First-principles data

ordered Zr<sub>0.5</sub>Ti<sub>0.5</sub>O<sub>2</sub> (Pmmm, #47), 1 + 1 superlattice by r2SCAN => mean atomic volume 11.7 A^3/atom
Ni<sub>2</sub>Cu<sub>2</sub>RhTi (Imm2, #44), 1 + 1 superlattice by r2SCAN => mean atomic volume 12.1 A^3/atom
AlY<sub>3</sub>Mg<sub>2</sub> (P-3m1, #164) by WC => electronic density of states near the Fermi level (within about 0.4 eV) 0.883 states/eV per atom
Y<sub>5</sub>C (R-3m, #166) by N12 => calculated bandgap energy 0.00 eV
Ti8CoIr (P4/m), 1 + 1 superlattice by MACE-MPA-0 (machine-learned potential) => G<sub>H</sub> 44.95 GPa, Young's modulus (Voigt–Reuss–Hill average) 122.0 GPa, VRH Poisson's ratio 0.357, aggregate compressional wave velocity V<sub>P</sub> 5.489 km/s, isotropic aggregate V<sub>S</sub> 2.585 km/s, Θ<sub>D</sub> (elastic) 346.2 K
SnCo<sub>2</sub>Cu (P4/mmm, #123) by PBEsol => bulk modulus K 181 GPa
tetragonal RuNb by HSE06 => calculated bandgap energy 0.00 eV
Nb3Te (Pm-3n) by r²SCAN+SOC => electronic density of states near the Fermi level (within about 0.4 eV) 0.487 states/eV per atom
ordered Zn<sub>0.5</sub>Cd<sub>0.5</sub>CN<sub>2</sub> (R-3m, #166), 1 + 1 superlattice by rVV10 => mean atomic volume 12.3 A^3/atom
HfCo<sub>2</sub>SiGe (I4mm, #107), 1 + 1 superlattice by PBEsol => electronic density of states near the Fermi level (within about 0.4 eV) 0.608 states/eV per atom
GaAgCuRuSc<sub>4</sub> (R-3m, #166), 2 + 2 superlattice by SevenNet-0 (machine-learned potential) => c<sub>44</sub> 16.55 GPa, VRH Poisson's ratio 0.401, aggregate compressional wave velocity V<sub>P</sub> 4.461 km/s, isotropic aggregate V<sub>S</sub> 1.810 km/s, Θ<sub>D</sub> (elastic) 231.6 K
CoLaSiP (P4/nmm, #129) by HSE06 => calculated bandgap energy 0.00 eV